tetragonal ordered Mg0.5Zn0.5Se in I-42d, No. 122, (110)-oriented surface, 6.2 Å thick; r²SCAN; ionization energy: 6.13 eV
Zr2TiSn2Se10 in C2/m, sheet, 2 layers; DFT-LDA; ionization energy: 5.90 eV
Hf2TiS6, neutral S vacancy in a sheet, 36-atom cell; r²SCAN+D3(BJ); ionization energy: 5.48 eV
tetragonal ZnAg2SiO4 in I-4, No. 82, (100)-oriented surface, 4.9 Å thick; MS0; ionization energy: 5.49 eV